DFT results

crystal  symmetry  functional  net magnetization [Bohr magnetons per atom]
monoclinic La3SnS3  C2, no. 5  r2SCAN+rVV10  0.00